1. monoclinic HfO2, substitutional fluorine impurity at the oxygen site paired with a substitutional zirconium impurity at the hafnium site, charge -1, on the O site with 3 Hf at 2.04 to 2.14 Å, atom: F with 2 Hf at 2.15 to 2.24 Å, 1 Zr at 2.26 Å and 6 O at 2.46 to 2.78 Å, part of the defect: PBEsol ΔSCF on r2SCAN geometries (remark: such values missed their lab check, which had only other elements) F 1s XPS chemical shift vs. F on the O site (q = +1) -0.69 eV
2. Si(100)-(2×1) with the dangling bond of every dimer atom saturated by one H, F atom (bonded to Si of the surface) of reacted hexafluorobutadiene (split into C4F5 (on Si) and F (on Si)), adsorbed at an areal density of 0.85/nm²: HSE06 ΔSCF on r2SCAN+rVV10 geometries (remark: not checked against measurements; other products may be lower) core-level F 1s binding-energy shift relative to F bonded to C in gaseous C4F6, F-C 1.35 Å -3.38 eV
3. bare monoclinic ZrO2(-111), F atom (bonded to Zr of the surface) of reacted SF4 (split into F3S (on O and Zr) and F (on Zr)), coverage 0.75 per nm²: r2SCAN ΔSCF on r2SCAN+rVV10 geometries (remark: not checked against measurements; other products may be lower) F 1s core-level shift vs. the mean of the 4 F atoms bonded to S in gas-phase SF4 -4.84 eV, initial-state F 1s core-level shift vs. F bonded to S in gas-phase SF4, averaged over 4 such atoms -2.91 eV, screening contribution to the F 1s CLS with respect to F bonded to S in SF4(g), averaged over 4 such reference atoms -1.93 eV